Q: What does optB88-vdW//r²SCAN+rVV10 give for the reaction Ru(dmbd)(CO)3 → Ru(dmbd)(CO)2* + CO (Ru(dmbd)(CO)3 = tricarbonyl(2,3-dimethylbutadiene)ruthenium) at a full inhibitor layer of (dimethylamino)trimethylsilane (bound by SiMe3(NMe2) + H* → SiC3H9* + C2H7N; 2.8 per nm²), less one molecule per cell, on OH-terminated amorphous SiO₂ (4.1 OH nm⁻²) (1.45 nm² of surface per supercell) (remark: not checked against measurements; a spectator ligand has slipped on or left its metal; one patch of a glass that a learned potential made; the slab has a lower form)?
A: The reaction energy (from the separated reactants to the separated products) is 1.62 eV.

Task: estimate the G0W0 from r²SCAN + r²SCAN relaxation energies result for substitutional Ga on the Nb site (Ga_Nb) in trigonal lithium niobate (remark: the host's gap is unsure; the carriers probably lie mostly on the host's atoms; not converged with the cell's size; not checked against measurements).
Answer: transition level above valence band (+3/+2) 0.75 eV

Task: estimate the PBEsol on HSE06 geometries result for the Li-vacancy pair (Li_Zn–Vac_Zn) in wurtzite zinc oxide in P6₃mc (charge -2, spin 1/2, about C1 symmetry, nucleus: O with 2 Zn at 1.97 Å and 1 Li at 1.98 Å, with the most spin).
Answer: isotropic ¹⁷O hyperfine coupling a -21.3 MHz, axial ¹⁷O hyperfine coupling b (A∥ = a + 2b) -81.2 MHz, quadrupole coupling eQVzz/h of ¹⁷O -6.93 MHz and net spin on the atom (in its Voronoi cell) 0.569 electrons

Q: What does RPBE on r²SCAN+rVV10 geometries give for Li single atom on pristine 1T-phase PtSe₂ monolayer, free-standing (remark: not checked against measurements)?
A: The barrier to pass through the sheet from where it lands is 1.61 eV.